First-principles data

alpha-trimagnesium dinitride, Mn_Mg defect, substitution level 1/24
functional: MS-PBEl
total spin magnetic moment of the cell: 5 μB
largest on-site spin moment: 4.192 μB

YFBr2 (space group Immm), sheet, 2 layers
functional: HSEsol
conduction band minimum below the vacuum level: 3.42 eV